- SrAl2S4 in I422: an estimate of Eu²⁺'s light (r2SCAN+U ΔSCF and a learned potential's force constants) estimated Stokes shift of Eu²⁺ 0.12 eV, estimated width of Eu²⁺'s emission band at 300 K 134 meV
- Ca₅Si₂N₆ in No. 15: an estimate of Eu²⁺'s light (r2SCAN+U ΔSCF and a learned potential's force constants) estimated Stokes shift of Eu²⁺ 0.60 eV, estimated width of Eu²⁺'s emission band at 300 K 327 meV